Computed values

Within r²SCAN, a neutral v_O center in GaVO2 (R-3m) is found to have a change of the net moment by a vacancy of 0.05 μB.
Within r²SCAN+U, FeOF (Pbam) is found to have a mean surface energy of the equilibrium shape of 0.79 J/m², a share of the equilibrium shape on its main form of face of 48 %, a flatness of the equilibrium shape of 2.06, an elongation of the equilibrium shape of 1.14, a sphericity of the equilibrium shape of 0.83 and a formation energy of a 5 nm particle of -2.039 eV per atom.
The (20-21) surface of ZnSc2Ga2O7 (P63mc) was studied in r²SCAN (remark: may be polar), where its surface energy equals 1.41 J/m².
Within r²SCAN, Fe4SiSb (P4/mmm) is found to have a net moment of 0.00 μB per atom.
Ta3Ag (C2/m) was studied in PBEsol, where its volume equals 17.4 Å³ per atom.
Within r²SCAN, MgZr3C2N2 (I4/mmm) is found to have a density of 5.90 g/cm³, an energy above competing phases of 72 meV/atom, a cohesive energy of 6.69 eV/atom and a states at Fermi level of 0.05 per eV per atom.
Na7SrAl8O15N (P1) was studied in derived from HSE06, and from the study of self-trapping (r²SCAN, with the carrier's self-interaction removed), with any spin-orbit correction, where its calculated band gap, with any spin-orbit shift, less the depth of the self-trapped hole's level equals 1.71 eV.
Within r²SCAN, Ta5Ni21Pt5Te10 (I-4) is found to have a density of 10.24 g/cm³, an energy above competing phases of 34 meV/atom, a cohesive energy of 4.93 eV/atom and a states at Fermi level of 0.47 per eV per atom.
The (101) surface plane of RhPt5Ge2 (I422) (slab: large) was studied in r²SCAN, where its adsorption energy of H2O by r2SCAN equals -0.53 eV, its adsorption energy of NH3 by r2SCAN equals -1.04 eV and its adsorption energy of H2O less that of NH3 by r2SCAN equals 0.52 eV.
Within r²SCAN+rVV10, the (0001) surface of AuSnF9 (P-3) is found to have a semilocal ionisation energy of 10.12 eV and a semilocal electron affinity of 8.11 eV.
Within PBEsol, La2NiZn2 (Cmcm) is found to have a bulk modulus of 59 GPa.
The (001) surface of ScSi (I41/amd) was studied in r²SCAN, where its adsorption energy of whole H2 in r2SCAN equals -0.19 eV.
Within HSE06, CsGa4O(OH)3F8 (Pm) is found to have a calculated band gap of 5.49 eV.
Mg3Pt6Ga2Pb (I4/mmm) was studied in r²SCAN, where its energy of formation equals -0.73 eV per atom.
ScFe (Pm-3m) was studied in r²SCAN, where its largest atomic moment equals 2.68 μB, its magnetisation equals 0.51 T and its size of the spin polarisation at Fermi level equals 64 %.
Within r²SCAN, NaSr6O6(O2) (P2_1/m) is found to have a density of 4.58 g/cm³, an energy above competing phases of 31 meV/atom and a cohesive energy of 4.84 eV/atom.